Calculations on the (11-20) face of PbSiGe2 (R3m) (4.2 Å slab) with DFT-PBEsol yield an ionization energy of 4.7 eV.

With MACE-MPA-0 (machine-learned potential), we obtain for CoPt3Pd8Ni4 (R3m) a bulk modulus of 184 GPa.

Calculations on Li2MnCoAs2 (P-4m2) with DFT-PBE (remark: doubtful) yield a net magnetic moment of 0.3 μB/atom.

With DFT-PBEsol, we obtain for the (100) face of Al3As2Bi (I-4m2) (8.3 Å slab) an electron affinity of 4.2 eV.

Calculations on a neutral H interstitial in Al2PAs (Pmn21) (32-atom cell) with HSE03 yield a theoretical widest gap near the Fermi level of 1.292 eV and a theoretical gap between filled and empty levels of 0.000 eV.

Calculations on a (110)-cut slab of RhPd (parent-cubic {100} orientation, thickness of about 8 Å, with replacement of the outermost palladium by silver) with DFT-PBEsol yield a density of states within about 0.2 eV of the Fermi level of 1.673 states/eV per atom.

With HSE06@PBE, we obtain for the (100) surface of matlockite-type BaFCl (P4/nmm) (11.1 Å film) a theoretical smallest direct gap of 6.185 eV.

Calculations on Cu2Al3 (P-1) with DFT-r2SCAN yield a density of states within about 0.4 eV of the Fermi level of 0.303 states/eV per atom.

Calculations on an atomically thin sheet of InS (P63/mmc) (4L) with PBE+D3(BJ) yield a theoretical band gap of 1.1 eV. As measured, bulk InS (β, orthorhombic, Pnnm) has a band gap of 2.07 eV (indirect).

Calculations on the (101) face of KFe2As2 (I4/mmm) (7.1 Å slab) with DFT-PBEsol yield a density of states within about 0.2 eV of the Fermi level of 0.775 states/eV per atom, a spin polarisation near the Fermi level of -54.77 % and a largest spin moment on one atom of 2.126 μB.

With PET-OMat-S (machine-learned potential), we obtain for the (11-20) face of MnFe3 (P-6m2) (7.3 Å slab) a surface energy of 2.8 J/m2.

With DFT (LDA), we obtain for the (001) face of InI (Cmcm) (9.3 Å slab) a theoretical band gap of 1.8 eV.

Calculations on the (11-20) face of ZnSiSb2 (R3m) (10.7 Å slab) with DFT-PBE (remark: doubtful) yield a work function of 4.5 eV.

Calculations on the (110) surface of Cr3Si (Fm-3m) (6.0 Å film) with DFT-PBE (remark: doubtful) yield a density of states within about 0.2 eV of the Fermi level of 0.824 states/eV per atom, a spin polarisation near the Fermi level of 6.61 % and a largest spin moment on one atom of 2.108 μB.

With LAK, we obtain for S substituting for Br in NaTiNBr (R3m) (25% S) a density of states within about 0.4 eV of the Fermi level of 0.232 states/eV per atom, a spin polarisation near the Fermi level of 72.71 %, a net spin moment of the cell of 3 μB and a largest spin moment on one atom of 0.693 μB.

With DFT-PBEsol, we obtain for the (110) surface of beta-Sn (I41/amd) (4.1 Å film) a surface energy of 0.6 J/m2. As measured, Sn (I41/amd) has a mean surface energy of 0.685 J/m² (in Sn vapour, wire stretching).

Calculations on the (10-10) face of AlGaN2 (R-3m) (4.3 Å slab) with DFT-PBEsol yield an electron affinity of 3.8 eV.

Calculations on MgCdO2 (P4/mmm) with MACE-MPA-0 (machine-learned potential) yield a highest zone-centre vibration of the computed cell of 473.9 cm⁻¹ and an energy of mixing from CdO and MgO in the Fm-3m structure of 135.3 meV/atom.

Calculations on the (101) face of FeMn (P4/mmm) (15.8 Å slab) with DFT (LDA) (remark: doubtful: it includes the strain energy of another functional's geometry) yield a surface energy of 3.1 J/m2.

With DFT-r2SCAN, we obtain for Ti6BSi2 (P-62m) a density of states within about 0.4 eV of the Fermi level of 0.586 states/eV per atom.

With DFT-HSE06, we obtain for ilmenite-type LiTaO3 (R-3) a theoretical band gap of 5.9 eV. Measurements on LiTaO3 (R3c) find a band gap of 4.7 eV.

Calculations on the (110) face of CsKS (F-43m) (5.5 Å slab) with HSE06@PBE yield a theoretical smallest direct gap of 2.601 eV.

Calculations on a sheet of WMoO6 (Pm) (2 layers) with LAK (remark: doubtful) yield an electron affinity of 7.0 eV.

Calculations on a (100) film of TiO2 (about 9 Å thick, with S for the outermost O) with DFT-PBE yield a mean distance to the nearest neighbour of 1.971 Å, a height between the outermost atoms of 10.02 Å and a distance from a replaced site to the nearest atom of the rest of the film of 2.310 Å.